Simulation summary

When Ga2Si2O7 [P21/c] is calculated with HSE06, the calculated band gap is 5.8 eV. When CaBi2Se4 [R-3m] is calculated with HSE06, the calculated band gap is 1.2 eV. We ran DD-r²SCANH with spin-orbit coupling on K3BiO3 [P213] and found that its calculated band gap is 5.9 eV. We ran r²SCAN+rVV10 on Sn5S4Cl2 [Pma2] and found that its calculated band gap is 0.9 eV. When CaFe2O4-type BaLa2O4 is calculated with DD-r²SCANH with spin-orbit coupling, the calculated band gap is 5.4 eV. We ran PBEsol on MnP-type RhAs and found that its calculated band gap is 0.0 eV. In the lab, it shows a band gap of 0 eV (B31, a metal, no gap). When Dy2CF2 [P-3m1] is calculated with HSE06 (remark: 4f levels left out), the calculated band gap is 1.9 eV. When DyGaO3 [Pnma] is calculated with DD-RSH-CAM (remark: 4f levels left out), the calculated band gap is 7.0 eV. We ran GW (G₀W₀@r²SCAN) on In3AlO6 [R-3] (start: r²SCAN) and found that its calculated band gap is 3.8 eV. We ran HSE06 on MgAl2Te4 [I-4] and found that its calculated band gap is 3.0 eV. When PdSnS [P213] is calculated with r2SCAN, the calculated band gap is 0.2 eV. When Mg4Al6O13 [I-43m] is calculated with HSE06, the calculated band gap is 5.6 eV. We ran HSE06 on BaCdF4 [I41/amd] and found that its calculated band gap is 6.3 eV. We ran r2SCAN on CdSbO3 [R3] and found that its calculated band gap is 1.6 eV. We ran r²SCAN+U on Ca4Y2Al7Cr2SiO24 [P1] and found that its calculated band gap is 0.4 eV. We ran DD-r²SCANH on CaTi3O7 [Pnma] and found that its calculated band gap is 5.5 eV.